* ScInSe2 (R-3m): HSE total magnetic moment per atom 0.00 μB/atom
* Ag3Au3Nb2Te8 (R3m, #160): r²SCAN+rVV10 total magnetic moment per atom 0.00 μB/atom
* Sr3DyMn2O8 (Amm2, #38): r²SCAN (remark: 4f moments left out; the magnetic order is undecided) total magnetic moment per atom 0.50 μB/atom
* Ba8CuZnGa2N8 (C2/m, #12): optB86b-vdW total magnetic moment per atom 0.00 μB/atom
* Sn3S4 (Pm-3m): r²SCAN total magnetic moment per atom 0.00 μB/atom
* LiSi5C5 (P3m1, #156): r²SCAN total magnetic moment per atom 0.00 μB/atom
* PtSnO4 (P2/c, #13): r²SCAN total magnetic moment per atom 0.00 μB/atom
* Sr7Sn2Bi2 (R-3m, #166): r²SCAN total magnetic moment per atom 0.00 μB/atom